Computed values

When Al1 La2 Pd4 Pt2 (space group C2/m, no. 12) (under uniaxial strain of +3.6% in the [001] direction, other dimensions fixed) is calculated with r2SCAN, the mean distance to the nearest neighbour is 2.654 Å, the shortest distance from Pt to its first shell of neighbours is 2.525 Å and the longest distance from Pt to its first shell of neighbours is 2.525 Å. We ran r2SCAN on Si3 Ti2 V1 (space group Amm2, no. 38) ((010) biaxial strain, ε = -0.5%) and found that its lattice constant a is 3.547 Å, its lattice constant b is 3.760 Å, its lattice constant c is 12.42 Å, its density is 4.628 g/cm³, its mean distance to the nearest neighbour is 2.590 Å and its shortest distance from V to its first shell of neighbours is 2.594 Å. When Pb1 S1 Te1 Zn1 (space group I4̄m2, no. 119) (in the PbCdSTe lattice) is calculated with HSE06 (remark: doubtful), the theoretical band gap is 0.3 eV. We ran PBEsol on Cu1 Hf1 Ir1 (space group Cmcm, no. 63) and found that its volume is 16 Å³/atom. We ran PET-OMat-S (machine-learned potential) on Co1 Cu6 (space group R3̄, no. 148) and found that its shear modulus (Hill average) is 56.77 GPa, its Young's modulus (Hill average) is 151.2 GPa, its elastic constant C11 is 245.1 GPa, its elastic constant C12 is 111.6 GPa, its elastic constant C13 is 93.40 GPa and its elastic constant C33 is 261.8 GPa. We ran PBEsol on Ag1 Pd1 (space group P2₁/m, no. 11) (in the AuAg lattice) and found that its density of states within about 0.2 eV of the Fermi level is 0.508 states/eV per atom, its mean Fermi velocity is 5.384 10⁵ m/s, its shear modulus (Hill average) is 33.41 GPa, its Young's modulus (Hill average) is 90.00 GPa, its Poisson's ratio (Hill average) is 0.347 and its longitudinal speed of sound in a polycrystal is 3.670 km/s. We ran PBEsol on Cu4AlGa (space group Pmmm) and found that its density of states within about 0.4 eV of the Fermi level is 0.242 states/eV per atom and its highest zone-centre vibration of the computed cell is 310.2 cm⁻¹. When Ni3 Rh1 Ru4 (space group P2/m, no. 10) is calculated with r2SCAN, the lattice constant a is 4.497 Å, the lattice constant b is 2.628 Å, the lattice constant c is 8.631 Å, the density is 11.27 g/cm³, the mean distance to the nearest neighbour is 2.581 Å and the β of the conventional cell is 99.30 °. When Cs2 Ge1 I6 Sn1 (space group R3m, no. 160) (uniaxial strain ε = +1% along [112̄0]) is calculated with PBEsol, the mean transverse strain is -0.328 %. We ran MS0 on C1 Ge2 Si1 (space group R3̄m, no. 166) (under 2 GPa pressure) and found that its density of states within about 0.2 eV of the Fermi level is 0.160 states/eV per atom. When unstrained Cu2ZnGeS4 (stannite, I-42m) is measured, the band gap is 2.25 eV (300 K, direct). We ran PBEsol on stannite Cu₂ZnGeS₄ (space group I4̄2m, no. 121) (uniaxial strain ε = +3% along [001]) and found that its theoretical band gap is 0.4 eV. When Cd3 O6 Y2 (space group R3m, no. 160) is calculated with r2SCAN, the hole mass (harmonic mean over directions) is 0.886 m_e.